Task: estimate the GGA-PBE result for Heusler Co<sub>2</sub>MnSb.
Answer: average Fermi velocity 5.263 10⁵ m/s and maximum local spin moment 3.474 Bohr magnetons

Task: estimate the MACE-MPA-0 (machine-learned potential) result for Sc<sub>3</sub>InO<sub>6</sub> (space group R3) (uniaxially strained by -2.4% along [0001]).
Answer: average volume per atom 12.2 Å^3/atom